We ran r²SCAN on Y5Ir3 in P4/ncc and found that its K_0 is 89 GPa.

When Hf1 S5 Sc2 in C2/m (temperature: 300) is calculated with r2SCAN+rVV10, the κ_L along c at 300 K (r2SCAN-BTE) is 5.65 W/(m·K).

When B6 Fe1 Mn1 in Cm is calculated with r²SCAN, the E_f is -0.16 eV atom⁻¹.

When Cu1 Mg2 Ni1 Sb1 Sn1 in R3m is calculated with r2SCAN+rVV10, the redness minus yellowness (a* − b*) is 34.